r²SCAN run on Si: the Si(001) surface with 3 Ge added, structure 274d1b finished: ΔE vs. initial structure = -1.28 eV